Simulation summary

* Cu$_2$O (cuprous oxide) (Pn-3m), Cu-site Mg, charge +1, atom: Cu with 2 O at 2.03 to 2.04 Å and 4 Cu at 2.32 to 2.62 Å, 2.8 Å from the defect: DFT-r2SCAN QTAIM atomic charge of Cu in the ground state 0.41 e, Δq$_{Bader}$(Cu) relative to the pristine bulk -0.14 e
* alpha-quartz silica, K at an interstitial site paired with Si-site B, charge 0, C1 symmetry, local vibrational mode: the 2nd highest of 2, in a phonon gap: DFT-r2SCAN (remark: its lab check passed, but had no case like this; the structure may be metastable in r2SCAN; may lie within the host's longitudinal optical band) ν$_{harm}$ 898 cm-1, harmonic local-mode frequency with boron-10 substituted for the defect's boron-11 atom 926 cm-1, harmonic frequency with ³⁰Si replacing ²⁸Si at a nearby Si site 895 cm-1
* low-density a-InGaZnO$_4$ (ρ = 5.24 g/cm³), In atom (neighbours O at 2.06, 2.10, 2.18, 2.50 and 2.52 Å; H at 1.79 Å; nearest metal Zn at 3.16 Å; 1.79 Å from the defect) at interstitial H (charge -1; as H on metal; nearest metals In at 1.8 Å, In at 1.9 Å, Zn at 2.6 Å, Ga at 2.8 Å and In at 3.4 Å): LAK on r²SCAN geometries (remark: such values missed their lab check, which had only other elements; a learned potential made the glass; usually not the lowest form at this charge; includes a lasting rearrangement of the glass) ¹¹⁵In quadrupolar coupling constant C_Q -270 MHz, asymmetry parameter η of the electric field gradient tensor 0.76
* gas-phase reaction Cu(OEt) → CuH + MeCHO: ωB97M(2)//PBE0-D3(BJ) (remark: not checked against measurements) enthalpy of activation at 298 K (one step) 100.4 kJ/mol
* Ru(0001), with a quarter layer of O in hcp hollows (2×2), C atom (in C5H5; bonded to H and 2 C, and to Ru of the surface; C-C 1.42 to 1.46 Å, C-surface Ru 2.40 Å; one of 2 alike) of the adsorbed product of the step RuCp2 → Ru(C5H5)* + C5H5*, coverage 0.99 per nm²: r²SCAN ΔSCF on r²SCAN+rVV10 geometries (remark: its lab check passed, but had no case like this; the product may have lower forms) C 1s core-electron binding energy (CEBE) from E$_F$ on a scale anchored to one measured line 284.31 eV
* perovskite-type SrTiO$_3$ in which hafnium replaces 6 of the titanium atoms in 8 formula units, P21, one SQS, σ$_{ij}$ = 0, pseudocubic frame with a ≤ b ≤ c: r²SCAN+rVV10 (remark: not checked against measurements; the cell is polar, so this may be a frozen ferroelectric's response; omits the quantum motion that keeps real SrTiO3 non-polar; includes local shifts around the defects) ionic contribution to the polarization based on formal charges 5.8 μC/cm²
* amorphous Ga-Zn oxide (Ga:Zn = 2:1), O atom (neighbours Ga at 1.86 Å (which has 4 O), Zn at 1.99 Å (4 O), Zn at 2.00 Å (4 O), Zn at 2.09 Å (4 O)), defect-free, quenched sample 1: r²SCAN ΔSCF (remark: not checked against measurements; a learned potential made the glass) XPS chemical shift ΔE$_b$ of the O 1s level relative to its mean in the defect-free film 0.01 eV
* GaAs (gallium arsenide), Ga-site Ti, each chemical potential set to the energy per atom of the pure element: rev-vdW-DF2 with HSE06 band edges (remark: not checked against measurements) formation energy with the Fermi level at midgap 0.72 eV, q minimizing the formation energy E$_f$(q) at E$_F$ = E$_g$/2 above the VBM 1 e
* N_O defect in a-In-Zn-O (In/Zn = 1/2), at an O site with original bond lengths of 1.92, 1.99 and 2.08 Å (Zn–O) and 2.10 Å (In–O): HSE06 (relaxed in HSE06) (remark: a learned potential made the glass; not checked against measurements, and a related check on crystals missed; one site in one model) (1+/0) thermodynamic transition level below the conduction band edge -0.12 eV, (0/1-) thermodynamic transition level below the conduction band edge 0.94 eV, (1+/1-) thermodynamic transition level above the valence band edge 1.69 eV, (1+/0) thermodynamic transition level above the valence band edge 2.22 eV, (0/1-) thermodynamic transition level above the valence band edge 1.16 eV
* non-crystalline In-Zn oxide of metal composition In:Zn = 1:1, O atom (bonded to 2 In and 2 Zn; 2.93 Å from the defect) at an O vacancy (charge +2; the missing O was bonded to 3 In; nearest metals In at 1.9 Å, In at 2.1 Å, In at 2.6 Å, Zn at 2.9 Å and Zn at 3.3 Å): DFT-r2SCAN (remark: such values missed their lab check; a learned potential made the glass; the sign means little, as η is near 1) C_Q(¹⁷O) -1.73 MHz, asymmetry parameter η of the electric field gradient tensor 0.90
* MeOH adsorbed on Mo(110), with half a layer of O in threefold hollows (2×1), coverage 0.89 × 10¹⁴ cm⁻², molecular state: r²SCAN+rVV10 length of the shortest adsorbate-to-surface O-Mo bond 2.40 Å, largest change in C–O bond distance upon adsorption 0.035 Å, largest change in O–H bond distance upon adsorption 0.014 Å, largest change in C–H bond distance upon adsorption -0.007 Å
* unsupported 3-cation-layer slab model of the brookite TiO$_2$ (100) surface, indices based on a 9.2 × 5.4 × 5.1 Å unit cell, bare surfaces: r²SCAN+rVV10 (remark: not checked against measurements) surface energy per unit area (mean of both faces) 1.35 J/m2, magnitude of the vacuum-level offset between the two faces 0.18 eV
* the aqueous equilibrium [Ga(NH3)3(H2O)3]³⁺ ⇌ [Ga(NH3)3(OH)(H2O)2]²⁺ + H⁺: ωB97M-V/C-PCM//B3LYP-D4 with no outer waters and a literature proton hydration energy (remark: the same calculation in ωB97M-V/SMD missed its lab check) acid ionization constant (pK_a) at 25 °C -7.1
* bare (110)-oriented tungsten surface, F atom (bonded to 3 W of the surface; one of 2 alike) of reacted ClF3 (split into Cl (on W) and 3 × F (on W)), surface concentration Γ = 0.88 nm⁻²: PBEsol ΔSCF on r²SCAN+rVV10 geometries (remark: its lab check passed, but had no case like this; other products may be lower) F 1s core-electron binding energy (CEBE) from E$_F$ on a scale anchored to one measured line 684.87 eV
* gaseous InMe2(OH2), name: aquadimethylindium: ωB97M-V//ωB97X-D3(BJ) excess-electron orbital RMS radius, dissociated anion 2.3 Å
* non-crystalline In-Zn oxide of metal composition In:Zn = 1:5, Zn atom (bonded to 4 O at 1.90 to 2.02 Å), non-defective cell, melt-quench realization 2: LAK on r²SCAN geometries (remark: such values missed their lab check; a learned potential made the glass) C_Q(⁶⁷Zn) 20.0 MHz
* hydroxylated wurtzite ZnO(10-10) with 3.0 terminal OH, 3.0 bridging OH and 3.0 H$_2$O per nm², with Si$_2$H$_6$ adsorbed, coverage 0.75 × 10¹⁴ cm⁻², molecular state: HSE06-D3//r²SCAN+rVV10 (remark: not checked against measurements) adsorption energy (negative if bound) -0.51 eV
* a-SiO$_2$ with OH:Si = 1:6 (Si$_{36}$O$_{75}$H$_6$ cell), reaction Si-OH + NH3 → Si-NH2 + H2O of one molecule with one Si-OH bond, at a 1.61 Å scissile bond chosen as representative, where the attacked silicon has 4 O ligands and the leaving oxygen binds 1 H and 1 Si at 119° to the bond: PBE0-D3(BJ) on r²SCAN+rVV10 geometries (remark: not checked against measurements; the glass is a bond-switching model) ΔE(free molecule + empty glass → pre-reaction complex) -0.41 eV
* Ta2C (P-3m1), Co on C's site, rich limits set by the pure elements or spontaneous vacancies, ignoring other compounds: DFT-r2SCAN (remark: not checked against measurements) dissolution energy of Co from bulk Co (Ta-rich) 3.89 eV, dissolution energy of Co from bulk Co (C-rich) 6.08 eV
* bond scission of adsorbed Mo(C$_6$H$_6$)$_2$ that gives Mo(C$_6$H$_6$)* and C$_6$H$_6$* on Si-terminated MoSi$_2$(112) with the tetragonal crystal structure: r²SCAN+rVV10//rev-vdW-DF2 (remark: the same calculation in rev-vdW-DF2 missed its lab check; the path may rise further; only an estimate, as no saddle converged) forward barrier E$_a$,fwd, referenced to the adsorbed reactant 2.14 eV, transition-state energy relative to the gas-phase reactant 1.00 eV
* Gd–Sc co-doped polar o-phase ZrO$_2$ (Pca2_1) with Gd on 6.25% and Sc on 6.25% of cation sites, compensated by vacancies on 3.12% of O sites, σ = 0, Zr$_{28}$Gd$_2$Sc$_2$O$_{62}$ SQS (one configuration), homogeneous P reversal through Pbcm, O anions traversing the metal planes: DFT (LDA) (remark: the same calculation in r2SCAN+rVV10 missed its lab check; a more distorted form of the stress-free polar phase is lower; real films switch at far lower fields) intrinsic coercive field for forward switching, from the steepest slope of the energy path 16.6 MV/cm, intrinsic E$_c$ from the steepest slope of the path (backward) 17.1 MV/cm
* gas-phase reaction V(NtBu)Et3 → V(NtBu)Et2 + Et: a collision-limit estimate on ωB97M(2)//PBE0-D3(BJ) (remark: not checked against measurements) upper limit of log10 k∞ (k∞ in s⁻¹) at 200 °C -7.1, upper limit of log10 k∞ (k∞ in s⁻¹) at 300 °C -2.4, upper limit of log10 k∞ (k∞ in s⁻¹) at 400 °C 0.8
* bare (0001) surface of α-Al$_2$O$_3$, surface O atom (bonded to 2 Al, and to Mo of the adsorbate; 0.1 Å below the adsorbate-free surface's top heavy atom) beside the adsorbed product of the step MoCl5 → MoCl4* + Cl*, surface concentration Γ = 0.73 nm⁻²: PBEsol ΔSCF on r²SCAN+rVV10 geometries (remark: its lab check passed, but had no case like this; the product may have lower forms) O 1s BE (vs. E$_{vac}$ of the adsorbate-free surface, one-point calibration to experiment) 535.76 eV, E$_B$(O 1s) − E$_B$(substrate O 1s) 0.29 eV
* SiCl4 adsorbed on 4H-SiC(000-1), with one H on each top C atom, coverage 1.02 per nm², intact: CCSD(T)-corrected RPA+rSE//r²SCAN+rVV10 (remark: not checked against measurements; the cluster correction is less sure than usual) adsorption energy (negative if bound) -0.31 eV